First-principles data

second transition state in the aqueous cleavage of the Si-Si bond of SiF3-SiF3 (a cluster model of silicon) by water, 3 further explicit waters, in pure water, associative path; at this point: Si-O breaks and H transfer; B3LYP-D4/C-PCM; internuclear distance of the scissile Si–Si bond to the leaving group: 2.335 Å; magnitude of the imaginary wavenumber: 70 cm⁻¹
α-cristobalite SiO2(101) with 4.9 single silanols per nm², band of the antisymmetric C-H stretch of CH2 bonded to C and Mo (mixed with the antisymmetric C-H stretch of CH3 bonded to C; one mode per cell) at the reacting site after the step O-MoCl4* + AlEt3 → O-MoEtCl3* + AlEt2Cl (earlier: MoCl5 binds at O-H and loses Cl as HCl), 1.6 nm² cell; rev-vdW-DF2 (remark: the product may have lower forms); average length of the stretching bonds: 1.100 Å
amorphous In-Ga-Zn oxide (In:Ga:Zn = 1:4:1), O atom (bonded to 3 Ga; 1.93 Å from the defect) at an O vacancy holding two H (charge +2; as one H on metal and a hydroxyl; the missing O was bonded to 2 Ga and 1 Zn; nearest metals Ga at 1.8 Å, Ga at 1.9 Å, Zn at 2.6 Å, Ga at 2.9 Å and Ga at 3.7 Å); HSE06 on r2SCAN geometries (remark: such values missed their lab check; a learned potential made the glass); ¹⁷O quadrupolar coupling constant C_Q: 5.19 MHz
N in place of one Zr atom 4.6 Å below the Si-terminated ZrSi2(021) surface, axes c < a < b, N relaxes off the site; rev-vdW-DF2; r(N–nearest Zr): 2.29 Å
amorphous Ga-Zn oxide (Ga:Zn = 5:1), O atom (bonded to 3 Ga; 3.51 Å from the defect) at interstitial H (charge -1; as a hydroxyl; nearest metals Ga at 2.5 Å, Zn at 2.5 Å, Ga at 2.6 Å, Ga at 2.7 Å and Ga at 2.9 Å); r2SCAN (remark: such values missed their lab check; a learned potential made the glass; metals trap two of the electrons); ¹⁷O quadrupolar coupling constant C_Q: 5.10 MHz; η_Q: 0.10
gas-phase protolysis Pt(CH3)3Cp + HBr → Pt(CH3)2CpBr + CH4; ωB97M-V//ωB97X-D3(BJ) (remark: this method missed its lab check on activation energies); TS enthalpy at 298 K relative to separated reactants (singlet pathway, step 2 of 2): 94.3 kJ/mol
breaking of the In-P bond in a cluster model of InP, In(OH)2(H2O)-PH2, on reaction with OH⁻ in the aqueous phase, with 4 extra water molecules treated explicitly, 1 mol L⁻¹ etchant, via hydrolysis; ωB97M-V/SMD//B3LYP-D4 (remark: this method missed its lab check; the metal has fewer neighbors than in many solids, so may react far more easily than its film; the metal may hold too few waters; ωB97M-V's barriers on metals are below measured ones); gas-phase electronic contribution to the activation free energy at 25 °C: 113.4 kJ/mol; ΔΔG‡_solv (continuum model, 25 °C): -3.2 kJ/mol; zero-point energy contribution to the Gibbs free energy of activation at 25 °C: -8.3 kJ/mol; ΔH‡_thermal (25 °C, excl. ZPE): 1.4 kJ/mol; entropic contribution (−TΔS‡) to the Gibbs free energy of activation at 25 °C: -3.2 kJ/mol
gaseous La(SiH3)3, name: tris(silyl)lanthanum; G0W0@ωB97X-D3(BJ)//ωB97X-D3(BJ) (remark: not checked against measurements); negative of the energy of occupied level 1 relative to vacuum, counted from the highest, degenerate levels grouped: 8.3 eV; negative of the energy of occupied level 2 relative to vacuum, counted from the highest, degenerate levels grouped: 8.5 eV; negative of the energy of occupied level 3 relative to vacuum, counted from the highest, degenerate levels grouped: 8.9 eV; negative of the energy of occupied level 4 relative to vacuum, counted from the highest, degenerate levels grouped: 11.8 eV; negative of the energy of occupied level 5 relative to vacuum, counted from the highest, degenerate levels grouped: 12.3 eV; negative of the energy of occupied level 6 relative to vacuum, counted from the highest, degenerate levels grouped: 12.7 eV
breaking of the Mo-O bond in a cluster model of MoO3, MoO2(OH)-OMoO2OH, on reaction with HF2⁻ in the aqueous phase, 1 M etchant, 2 extra explicit solvent waters, competing path to the lowest found, bond from metal to incoming group forms first; PBE0-D3(BJ)/SMD//B3LYP-D4 (remark: this method missed its lab check; the metal has fewer neighbors than in many solids, so may react far more easily than its film; the metal may hold too few waters; ωB97M-V's barriers on metals are below measured ones; forms with a further bridge, which can be much lower, were left out); Gibbs free energy barrier at 25 °C (largest rise from the reactants or any preceding minimum): 27.9 kJ/mol
aqueous cleavage of the Ti-N bond of Ti(NH2)3-NHTi(NH2)3 (a cluster model of a nitrogen-rich nitride of Ti) by HF2⁻, microsolvated by 3 extra waters, 1 mol/L etchant, metal binds the entering ligand first; PBE0-D3(BJ)/SMD//B3LYP-D4 (remark: this method missed its lab check; no saddle was found, so a constrained structure stands in for it; includes the metal's uptake of water; the metal may hold too few waters; forms with a further bridge, which can be much lower, were left out); Gibbs free energy of TS2 (Ti–N bond cleavage) relative to the separated reactants at 25 °C: -311.7 kJ/mol
beta-silicon nitride in P63/m, substitutional silver on the silicon site, charge +1, spin 2, about Cs symmetry, nucleus: Si with 4 N at 1.71 to 1.76 Å, 1.76 Å from the atom with the most spin, the higher in axial coupling's size of 2 such; r2SCAN on HSE06 geometries (remark: the ground state is unsure; the isotropic part lacks core polarization); isotropic HFCC of ²⁹Si: 7.51 MHz; ²⁹Si anisotropic hyperfine parameter b (with A∥ = a + 2b): -0.21 MHz
zincblende zinc(II) selenide in F-43m, antisite selenium on the zinc sublattice, charge 0, atom: Se with 3 Se at 2.56 Å, part of the defect; HSE06 ΔSCF on r2SCAN geometries (remark: such values missed their lab check, which had only other elements); Se 3d core-level shift (CLS) referenced to the ideal bulk crystal: 0.82 eV
alpha-TeO2 in P41212, Au on Te's site; r2SCAN (remark: the spin is unsure); unpaired electron number in the q = +1 state: 0.0; unpaired electron number in the q = -1 state: 0.0; unpaired electron number in the q = -2 state: 1; unpaired electron number in the q = -3 state: 0.0; unpaired electron number in the q = -5 state: 0.0; m_loc(Au), q = -2, PAW-sphere projection: 0.49 Bohr magnetons
SiH2I2* dissociation into SiHI2* and H* on the Si-terminated (112) surface of tetragonal WSi2 with 5.6 preadsorbed I atoms per nm², in-plane cell area 1.24 nm²; r2SCAN+rVV10//rev-vdW-DF2 (remark: the same calculation in rev-vdW-DF2 missed its lab check on clean surfaces' barriers; the surface itself rearranges; the layer rearranges into a higher form than its reference, and a lower one may exist; the layer has a lower arrangement that the search missed; the barrier may be too high, as the path starts above the reactants' lowest state; may include a further rebuilding of the surface; a lower path, on which other bonds change too, may exist); E_TS − E(separately adsorbed products): 2.30 eV
reaction Ni(tmeda)* → Ni(CH3N(CH3)CH2CHN(CH3)CH3)* + H* on Ni/Si-terminated NiSi(010) (axes b < a < c), tmeda: tetramethylethylenediamine; optB88-vdW//rev-vdW-DF2 (remark: this method puts whole depositions too far uphill); reaction energy E_rxn, non-interacting separate adsorbates: -0.46 eV
Mn substituting for Co at the coincidence interface of Si-terminated CoSi2(111) with Si-terminated 3C-SiC(111), substituting on the most open Co site, one solute atom per 1.10 nm², matched at 9:13 surface cells, rotated by 13.9°, SiC strained by 1.5% and 1.5%; r2SCAN (remark: not checked against measurements; an idealized interface, with no sites tried inside the SiC); energy change on moving the solute from a substitutional site in bulk CoSi2 to the segregation site: -0.46 eV
ruthenium aluminide (RuAl) in Pm-3m, Ru randomly substituted for Al, 6% of Al sites or 2.8 defects per 100 total sites, initial magnetic moments parallel; LDA on PBEsol geometries; g(E_F), electronic density of states per atom at the Fermi level: 0.82 states/(eV atom)
asymmetric high-angle Σ27 GB in fcc Ir (35.4°) with (1 -4 1) and (-11 -4 5) terminating planes and interstitial C, rank 76 among 148 sites, lowest MLIP energy first, solute density 1.06 nm⁻²; r2SCAN + Landauer transport (remark: this method missed its lab check on pure metals' clean boundaries; the solute changed the boundary's structure); additional specific resistance due to the solute: 0.054 fΩ m²; RA product: 0.676 fΩ m²; electron reflection coefficient R (mean), (1 -4 1) side incidence: 58.3 %; electron reflection coefficient R (mean), (-11 -4 5) side incidence: 57.5 %; Landauer conductance per unit cross-sectional area: 0.8564 ×10¹⁵ S/m²
amorphous Al2O3 with 7.2×10¹⁴ F atoms/cm², ligand transfer F* + CCl4 → Cl* + CFCl3, which hands Cl to a top Al atom (originally bonded to 2 O and 2 F), surface area of 1.11 nm² per cell; rev-vdW-DF2//r2SCAN+rVV10 (remark: not checked against measurements; one patch of a glass that a learned potential made; the surface is metastable, as it has a lower form); pre-reaction adsorption energy, negative for a bound state: -0.50 eV; reaction energy from the separated reactants to the separated products: 0.08 eV; E(adsorbed products) − E(separated reactants): -0.29 eV; desorption energy of the volatile product: 0.37 eV
Mg3CdTe4 in P-43m, interstitial C, an ordered alloy, in the growth that favours it most, with chemical potentials relative to the elements of 0 eV for C; r2SCAN+rVV10 with HSE06 band edges (remark: a lower state may be missing; an unsure finite-size correction; not checked against measurements); E_f(q = +4, E_F = E_VBM): 4.44 eV; E_f(q = +3, E_F = E_VBM): 4.07 eV
HfO2/Si(001) interface with As substituting the Si of a dangling bond backed by two Si and one O, 0.5 Å below the upper HfO2/Si(001) interface (interface 1), in the Si; HISS (remark: one site in one model; not checked against measurements); passivation reaction energy (negative if exothermic) exchanging atoms with grey As and Si (Fermi level at mid-gap of Si): -0.13 eV
in-plane O diffusion in the Σ5 (310)/[001] symmetric tilt GB of BCC W; PBEsol (remark: the same calculation in r2SCAN missed its lab check); segregation energy referenced to the solute's lowest-energy site in bulk W (negative values favor segregation): -2.66 eV
zincite (zinc(II) oxide), substitutional silver on the zinc site adjacent to substitutional sulfur on the oxygen site, charge 0, spin 1/2, about C3v symmetry, nucleus: O with 4 Zn at 2.01 to 2.02 Å, 2.67 Å from the atom with the most spin; HSE06; isotropic hyperfine parameter a for ¹⁷O: -22.1 MHz; anisotropic part b of the ¹⁷O hyperfine interaction (A∥ = a_iso + 2b): -4.86 MHz; C_Q(¹⁷O): -0.70 MHz; quadrupolar asymmetry parameter η_Q: 0.00; net unpaired spin inside the atomic Voronoi polyhedron: 0.031 electrons; site-projected net spin of s character (PAW sphere): 0.003 electrons
bare (100)-oriented Cu, band of the antisymmetric C-H stretch of CH3 bonded to N (2 modes per cell) at the reacting site after the step SiMe3(NMe2) → SiMe3* + NMe2*, in-plane cell area of 1.0 nm²; rev-vdW-DF2 (remark: such values missed their lab check in r2SCAN+rVV10; the product may have lower forms); harmonic freq. (intensity-weighted avg.): 2909 cm⁻¹
wurtzite-type Al0.67Sc0.33N(0001) capacitor with Ti-terminated TiN(111) electrodes at zero bias, 8 cation planes thick, ordered alloy with zigzag chains of the rarer cation, rock-salt TiN strained to fit the film, abrupt single-domain model, polarized from bottom to top, with one added N atom in the layer of cation plane 3 from the bottom, one per 55 Å², neutral cell, planes counted from the interface that the polarization points away from; r2SCAN+rVV10 (remark: not checked against measurements; the electrode is strained by up to 5.6%); average cation Bader charge in cation layer 1: 2.16 e; average cation Bader charge in cation layer 2: 2.23 e; average cation Bader charge in cation layer 3: 2.23 e; average cation Bader charge in cation layer 4: 2.23 e; average cation Bader charge in cation layer 5: 2.23 e; average cation Bader charge in cation layer 6: 2.23 e
the first transition state in the aqueous cleavage of the Al-As bond of Al(OH)2(H2O)-AsH2 (a cluster model of AlAs) by HBr, 3 further explicit waters, etchant at 1 mol/L, its parts already together, direct path with no adduct; at this point: H transfer; B3LYP-D4/C-PCM; length of the Al–As bond to the leaving group: 2.458 Å; magnitude of the imaginary wavenumber: 1120 cm⁻¹
wurtzite gallium(III) nitride in P63mc, substitutional boron on the gallium site adjacent to the gallium vacancy, ground-state structure at each charge state q; HSE06 (remark: the spin is unsure; not checked against measurements); acceptor ionization energy (0/−): 1.42 eV; pressure coefficient of the (0/-1) charge transition level with respect to the valence band edge: -1 meV/GPa; pressure coefficient of E_C − ε(0/-1): 39 meV/GPa
Co(NO)(a) → Co(a) + NO(a) on the (110) face of CoSi2 exposing both Co and Si; harmonic transition-state theory on r2SCAN+rVV10//rev-vdW-DF2 (remark: the same calculation in rev-vdW-DF2 missed its lab check on barriers); decadic logarithm of the forward rate coefficient in s⁻¹ at 200 °C: 8.9; decadic logarithm of the forward rate coefficient in s⁻¹ at 300 °C: 9.7; decadic logarithm of the forward rate coefficient in s⁻¹ at 400 °C: 10.4; common logarithm of the rate constant of the back reaction in s⁻¹ per site, at 300 °C and unit coverages: 5.2
hydroxylated (-111) surface of monoclinic HfO2 with 2.3 terminal and 2.3 bridging OH groups per nm², O atom (bonded to C) of intact adsorbed Co(CO)3(NO), coverage 0.76 × 10¹⁴ cm⁻²; r2SCAN+rVV10 (remark: a bond of the surface opens); internuclear distance of the oxygen-carbon bond: 1.14 Å; z coordinate relative to the highest non-hydrogen atom of the slab without adsorbate: 4.2 Å
Pb grain-boundary diffusion in the Σ = 11 (113)[1-10] symmetric tilt GB of FCC Rh; PBEsol (remark: the same calculation in r2SCAN missed its lab check); ΔE_sub of Pb relative to the most stable Pb state there: 0.00 eV; excess energy of the Pb_Rh–V_Rh defect complex over the most favorable Pb state there: 0.76 eV
the reaction Al(C2H5)Cl2* → AlCl2* + C2H5* on Al/Cu-terminated η2-CuAl(001) (axes b < c < a); r2SCAN+rVV10//rev-vdW-DF2 (remark: the same calculation in rev-vdW-DF2 missed its lab check); energy barrier for the surface reaction from the adsorbed initial state: 0.67 eV; saddle-point energy with respect to the gaseous reactant: -1.65 eV
diffusion of the pair of substitutional Ag and a vacancy on Si sites in bulk C11b MoSi2; r2SCAN (remark: not checked against measurements); migration energy: 0.91 eV